Calculated properties

* RbTlC2O6 [R-3], neutral H interstitial, 30-atom cell: r2SCAN+D4 net magnetic moment of the simulation cell (spin only) 1 μB, largest on-site spin moment 0.242 μB
* Cs2PaF7 [C2/c, #15], (001)-oriented surface, 3.5 Å film: PBEsol IP 7.53 eV
* NiAg8 [I4/mmm, #139], Au-on-Ag substitution (AuAg) (next to 10 Ag and 2 Ni), 1 in 24: r2SCAN+SOC density of states within about 0.4 eV of the Fermi energy 0.387 states/eV per atom
* KTlCl2 [Fm-3m, #225], (110)-oriented surface, 8.0 Å film: WC CBM depth below vacuum 2.38 eV
* Fe3B2 [P4/mbm]: PBEsol density of states within about 0.2 eV of the Fermi energy 0.821 states/eV per atom, spin polarisation near the Fermi level -25.30 %, Hill shear modulus 140.0 GPa, Hill-averaged Young's modulus 355.7 GPa, elastic tensor component C11 429.4 GPa, elastic tensor component C12 164.4 GPa
* ZrNb2C2 [Immm], (100) surface, 8.1 Å film: HSEsol density of states within about 0.2 eV of the Fermi energy 0.423 states/eV per atom
* Ca2VIr3 [P6_3/mmc, #194], neutral Ca monovacancy (v_Ca), 36-atom cell: r2SCAN+SOC density of states within about 0.4 eV of the Fermi energy 0.760 states/eV per atom
* Y3NiIn5, thin film exposing the (10-10) face, about 13 Å thick (on the ordered crystal's own axes), with Tl for the outermost In: HISS density of states within about 0.2 eV of the Fermi energy 0.359 states/eV per atom
* Mo2S2SeTe [C2/m, #12], free-standing 2D crystal, 2 layers: r2SCAN+D3(BJ) conduction-band effective mass 0.60 m_e
* VW3Cr4 [P4/mmm, #123]: SOGGA11 density of states within about 0.4 eV of the Fermi energy 0.585 states/eV per atom
* PtPd2Ag6 [C2/m, #12], (100)-oriented surface, 16.9 Å film: PBEsol surface energy 1.45 J/m2
* HfPd5In4 [P4/mmm, #123], (110)-oriented surface, 9.4 Å film: r2SCAN+SOC (remark: doubtful: it includes the strain energy of another functional's geometry) surface energy 0.97 J/m2